Calculated properties

compound; symmetry; theory; total magnetic moment per atom [μB/atom]
Al₂Cl₈Ti; C2/c, monoclinic; r2SCAN+U+rVV10; 0.00